Simulation summary

Crystal; Case; Functional; Remark; Result
bulk 2H-MoS₂; palladium diffusing interstitially, q=0; RPA+ on HSE06's orbitals; "The program warned of gap_may_close; this method missed its lab check"; (0 0 1) in-plane migration barrier 0.58 eV
β-Ga₂O₃; Vac_{O} migration, q=+2; CCSD(T) embedded in RPA+; not checked against measurements; barrier height for a single migration step of 2.61 Å (shortest jump length) 1.64 eV